Simulation summary

- Cl atom elimination from TaH2Cl2 upon gas-phase electron capture to leave the TaH2Cl⁻ anion: CCSD(T)//ωB97X-D3(BJ) (remark: not checked against measurements; a ground state's spin is unsure) reaction threshold energy from thermochemistry at 0 K 3.97 eV
- the gas-phase reaction Bi(NiPr2)3 → Bi(NHiPr)(NiPr2)2 + propene: r2SCAN-D4//PBE0-D3(BJ) (remark: not checked against measurements) single-step enthalpy barrier at 298 K 221.3 kJ mol⁻¹
- rutile O2Sn, H-for-O substitution (H_O), charge +1: PBEsol (partly with r2SCAN force constants) + T-matrix (remark: not checked against measurements; the defect's scattering is probably a little low; a weak resonance can come from the cell's size; rough, as a distortion around the defect is nearly unstable) frequency of resonant phonon scattering 1.9 THz
- AlB2 (space group No. 191), r2SCAN structure: r2SCAN + Boltzmann transport with a constant mean free path (remark: this method missed its lab check) apparent carrier concentration from the magnitude of the mean Hall coefficient at 295 K 4.86 ×10²² cm⁻³, μ_H(295 K) per nm of mean free path 1.40 cm² V⁻¹ s⁻¹
- regular Si-Si bond with added F near the interface of SiO2 on Si(001), 0.2 Å into the amorphous SiO2 from interface 2: r²SCAN (remark: one site in one model; a metastable level in HSE06; the passivant doesn't stay bonded at the defect; the same calculation in HSE06 missed its lab check) ε(+1/0) − E_VBM, Si 0.40 eV, ε(0/-1) − E_VBM, Si 0.25 eV
- ZnInGaO4 (space group R3m), B on Ga's site, with the pure elements as reservoirs: HSE (remark: not checked against measurements) formation energy for E_F in the middle of the band gap 0.74 eV, stable charge state q at midgap E_F 0.00 e, formation energy at the VBM for charge state +2 -1.00 eV, formation energy at the VBM for charge state +1 -0.31 eV, formation energy at the VBM for charge state 0 0.74 eV
- hexagonal La2O3 (space group P-3m1), Zn on La's site, net spin 1 μB at charge 0 and 0 μB at charge -1: HISS (remark: the same atoms are lower as another defect) total mass-weighted distortion ΔQ (0/-1) 3.66 amu^½ Å, ΔR_max between charge states 0 and -1 0.24 Å
- an adlayer of CH3O on Ni(111), 0.85 nm² cell: RPBE//rev-vdW-DF2 (remark: not checked against measurements) mean energy of formation per adspecies at a surface density of 9.4 nm⁻², relative to CH4(g), H2O(g) and H2(g) 2.06 eV, mean energy of formation per adspecies at a surface density of 10.6 nm⁻², relative to CH4(g), H2O(g) and H2(g) 2.30 eV
- gas-phase dissociative ionization e⁻ + Mo(NtBu)2F2 → Mo(NtBu)F2 + NtBu⁺ (rearranged) + 2 e⁻: ωB97M-V//ωB97X-D3(BJ) (remark: not checked against measurements; the double hybrid and the other functionals disagree) reaction threshold energy from thermochemistry at 0 K 10.34 eV
- the aqueous equilibrium [La(H2O)9]³⁺ + Cl⁻ ⇌ [LaCl(H2O)7]²⁺ + 2 H2O: LC-ωPBE-D3(BJ)/SMD//B3LYP-D4 with no outer waters (remark: the same calculation in ωB97M-V/SMD missed its lab check; the method's mean absolute error on like measurements is 8.8 log units) log K for binding at 25 °C 5.1
- gaseous 2-C4F6, name: hexafluoro-2-butyne: B2GP-PLYP-D3(BJ)//ωB97X-D3(BJ) (remark: not checked against measurements) vertical photodetachment energy of the anion 2.35 eV
- polar orthorhombic (Pca21) Hf0.5Zr0.5O2 with Al on 6.25% of the cation sites and compensating vacancies on 1.56% of the O sites, (111) film at +1% biaxial strain, one quasi-random Hf15Zr15Al2O63 cell, uniform polarization reversal through the tetragonal structure: HSE06 on r2SCAN+rVV10 geometries (remark: not checked against measurements; the tetragonal structure is distorted) polarization switching barrier 43.8 meV per formula unit
- polar orthorhombic (Pca2_1) ZrO2, Y on 6.25% of cation sites, Sc on 6.25% of cation sites, compensating O vacancies on 3.12% of O sites, stress-free, one quasi-random Zr28Y2Sc2O62 cell, uniform polarization reversal with the polar and spacer layers swapping roles: r2SCAN+rVV10 (remark: a more distorted form of the stress-free polar phase is lower) mean anion displacement between the two polarization states, relative to the cations 0.460 Å, anion effective charge Z_eff averaged over its displacement -1.99 e
- AlNi (space group No. 221), Ir-for-Al substitution (Ir_Al): GGA-PBEsol (remark: not checked against measurements) ΔE_f relative to the most stable Ir site (Ni-rich limit set by E_f = 0 for a native defect) 0.55 eV, ΔE_f relative to the most stable Ir site (Al-rich limit set by E_f = 0 for a native defect) 2.54 eV, E_f − E_f,min for Ir sites at mid-range chemical potentials 1.54 eV
- hydrogen-terminated silicon (111) with one Si-H bond per top-layer atom, etch step (*Si)3Si• + HCl(g) → (*Si)3SiCl + H(g) (the dangling bond taking Cl from HCl), 1.15 nm² cell: rev-vdW-DF2//r2SCAN+rVV10 (remark: not checked against measurements) pre-reaction adsorption energy (negative = favorable) -0.23 eV, net energy change from isolated reactants to isolated products 0.37 eV, reaction energy before product desorption (relative to isolated reactants) 0.34 eV, desorption energy E_des of the volatile product 0.03 eV
- gaseous GaCl3(NHMe2)⁺, doublet, in loosely held pieces, cation of: trichloro(dimethylamine)gallium: ωB97X-D3(BJ) vibrational zero-point energy 2.602 eV